Simulation summary

- Zr4AgCu (P4/mmm): MACE-MPA-0 (machine-learned potential) incompressibility 104 GPa